Simulation summary

* CO_ad → Cad + O_ad on the (100) surface of Ir: rev-vdW-DF2 C-O bond length in the transition state (breaking bond) 2.00 Å, imaginary frequency of the transition state (magnitude, rigid slab) 432 cm-1, net Bader charge of the adsorbate at the transition state -0.93 e, ΔE_ZPE‡ for the forward reaction -0.07 eV